First-principles data

According to N12, the (110) surface of Ir3Se2Te4 in C2/m (15.4 Å film) (remark: doubtful: it includes the strain energy of another functional's geometry) has a surface formation energy of 1.0 J/m².

According to HSE12s+SOC, the (001) TaNb<sub>2</sub>Mo<sub>3</sub> surface in Pmma, No. 51 (9.6 Å film) (remark: doubtful: it includes the strain energy of another functional's geometry) has a surface formation energy of 3.6 J/m².

According to DFT-PBEsol, the (10-10) Au<sub>3</sub>Ag<sub>3</sub>Al<sub>2</sub> surface in P-62m, No. 189 (18.8 Å film) has a surface formation energy of 1.2 J/m².

According to DFT-r2SCAN, the (001) RhAg<sub>8</sub> surface in I4/mmm, No. 139 (8.1 Å film) has a surface formation energy of 1.1 J/m².

According to r²SCAN+rVV10, the (110) Ru<sub>2</sub>CoNi<sub>2</sub>Al<sub>5</sub> surface in P4mm, No. 99 (4.2 Å film) (remark: doubtful: it includes the strain energy of another functional's geometry) has a surface formation energy of 2.5 J/m².

At the DFT-r2SCAN level, the (101) Zr<sub>4</sub>Cu<sub>3</sub> surface in I4/mmm, No. 139 (12.7 Å film) shows a surface formation energy of 2.1 J/m².

According to DFT-HSE06, the (11-20) TaWMo<sub>4</sub>Al<sub>2</sub> surface in R-3m, No. 166 (6.6 Å film) (remark: doubtful: it includes the strain energy of another functional's geometry) has a surface formation energy of 2.5 J/m².

According to DFT (LDA), the (010) Ni<sub>3</sub>Cu<sub>7</sub> surface in C2/m, No. 12 (7.1 Å film) (remark: doubtful: it includes the strain energy of another functional's geometry) has a surface formation energy of 2.3 J/m².

At the PBEsol+U level, the (11-20) surface of BaMnP2S8 in P-3 (8.7 Å film) (remark: doubtful: it includes the strain energy of another functional's geometry) shows a surface formation energy of 0.4 J/m².

According to mBEEF, the (001) LaPdIn<sub>2</sub> surface in Cmcm, No. 63 (18.7 Å film) (remark: doubtful: it includes the strain energy of another functional's geometry) has a surface formation energy of 1.0 J/m².

At the DFT (LDA) level, the (10-10) PdNiIn<sub>3</sub> surface in P-3m1, No. 164 (7.7 Å film) (remark: doubtful: it includes the strain energy of another functional's geometry) shows a surface formation energy of 1.5 J/m².

According to SevenNet-0 (machine-learned potential), the (110) Ag<sub>2</sub>Cu<sub>7</sub> surface in I4/mmm, No. 139 (3.9 Å film) has a surface formation energy of 1.3 J/m².